Simulation summary

Crystal; Case; Method; Remark; Result
Al on Hf's site in a stack of amorphous HfO2 and amorphous SiO2 between TiN(001) electrodes with 1.7 more O per nm²; 2.4 Å from the electrode's outer plane at interface 1 (with the amorphous HfO₂), at a site bonded to 1 N + 6 O, 8.6×10¹³ per cm²; r2SCAN; one site in one model; "Bader electrons gained by the electrode from the defect -0.38; d_min of the Al atom (bond to O) 1.83 Å; Bader charge of the Al atom 2.58 e"
V_O in TiN(001)/m-HfO₂(010)/TiN(001) with 7.5×10¹⁴ cm⁻² extra O; 4-fold Hf-coordinated site in m-HfO₂, 7.0 Å from the electrode's outermost plane at interface 2, 9.4×10¹³ cm⁻²; r2SCAN; "one site in one model; only metastable here; a level is partly filled, so the charge isn't a whole one"; Bader electrons gained by the electrode from the defect 0.03
interstitial O in a stack of amorphous Al₂O₃ sandwiched between Mo(110) electrodes, with an excess of 6.2 O per nm²; 1.1 angstrom from the electrode's outer atomic plane at interface no. 2, 8.9×10¹³ per square centimetre; LAK; one site in one model; "Bader electrons gained by the electrode from the defect -1.09; Bader charge of the O atom -1.37 e"
O-vacancy defect in a sandwich of Ru(0001), amorphous HfO₂ and Ru(0001); interface 2, 2.3 Å from the electrode's outermost plane, site bonded to 3 Hf and 1 Ru, 10.5×10¹³ /cm²; PBEsol; "one site in one model; the defect moves or rebonds away from this site; includes another atom's leaving its site"; Bader electrons gained by the electrode from the defect 0.82
interstitial O in a stack of amorphous HfO2 between TaN(001) electrodes with 4.8 more O per nm²; 2.2 Å from the electrode's outer plane at interface 1, 8.0×10¹³ per cm²; LAK; one site in one model; "Bader electrons gained by the electrode from the defect -1.10; Bader charge of the O atom -1.28 e"
C on O's site in a stack of monoclinic HfO2(010) between W(110) electrodes with 5.6 more O per nm²; 1.5 Å from the electrode's outer plane at interface 1, at a site bonded to 2 Hf + 2 W, 9.4×10¹³ per cm²; r2SCAN; one site in one model; "Bader electrons gained by the electrode from the defect -0.42; d_min of the C atom (bond to W) 2.03 Å; Bader charge of the C atom -1.64 e"
H_O in the Ti₃AlC(001)/m-HfO₂(001)/Ti₃AlC(001) stack; interface 1, 1.6 Å from the electrode's outermost plane, site bonded to 2 Hf and 1 Ti, 7.5×10¹³ /cm²; r2SCAN; one site in one model; "Bader electrons gained by the electrode from the defect -0.13; d_min of the H atom (bond to Ti) 1.81 Å; Bader charge of the H atom -0.78 e"
V_O in an W(110)/a-Al₂O₃/W(110) stack with 6.2 extra O atoms per nm²; interface 2, 1.4 Å from the electrode's outermost plane, site bonded to 1 Al and 3 W, 8.8×10¹³ /cm²; LAK; "one site in one model; unstable Bader basins"; Bader electrons gained by the electrode from the defect 1.17
H at an interstitial site in a stack of orthorhombic Hf₀.₅Zr₀.₅O₂ between two W(001) contacts; 1.5 angstrom from the electrode's outer atomic plane at interface no. 2, 7.5×10¹³ per square centimetre; PBEsol; one site in one model; "Bader electrons gained by the electrode from the defect -0.36; Bader charge of the H atom -0.54 e"
Y_Zr substitutional defect in the TiN(001)/m-ZrO₂(010)/TiN(001) heterostructure with 5.5 O/nm² in excess; 2.9 Å off the electrode's outermost plane at interface 1, site: 7 O, 9.2×10¹³ per cm²; r2SCAN; one site in one model; "Bader electrons gained by the electrode from the defect -0.39; d_min of the Y atom (bond to O) 2.14 Å; Bader charge of the Y atom 2.25 e"
interstitial F in a stack of orthorhombic Hf0.5Zr0.5O2 between TiN(111) electrodes with 5.6 more O per nm²; 2.4 angstrom from the electrode's outer atomic plane at interface no. 1, 6.3×10¹³ per square centimetre; r2SCAN; one site in one model; "Bader electrons gained by the electrode from the defect -0.36; d_min of the F atom (bond to Hf) 2.14 Å; Bader charge of the F atom -0.80 e"
Al in place of Si in the a-SiO₂ stack between Mo(110) electrodes, with an added 1.8 O/nm²; interface 1, a-SiO₂ side, 3.2 Å from the electrode's surface plane, site bonded to 4 O, 8.9×10¹³ /cm²; HSE06; one site in one model; "Bader electrons gained by the electrode from the defect -0.36; Bader charge of the Al atom 2.57 e"